We ran HSE06 on the Bi-C pair (BiGe–CGe) in Ge (germanium) (in its lowest form at each charge) and found that its transition level above valence band (0/-1) is 0.61 eV, its pressure coefficient of the transition level's height above the valence band (0/-1) is 15 meV/GPa and its pressure coefficient of the transition level's depth below the conduction band (0/-1) is 35 meV/GPa.